gaseous F2
functional: PBE0-D3(BJ)
F-F distance: 1.38 Å